{"compound": "Ti3Ru", "space_group": "No. 123", "system": "(110) facet, slab thickness = 6.4 Å", "method": "WC", "remark": "doubtful: it includes the strain energy of another functional's geometry", "γ_surf [J m⁻²]": 2.3}
{"compound": "PdNi2Sn", "space_group": "No. 123", "system": "substitutional In impurity at the Sn site (InSn), doped with 25% indium", "method": "HSE12s", "density of electronic states g(E) within roughly 0.4 eV on either side of the Fermi level [states/eV per atom]": 0.501}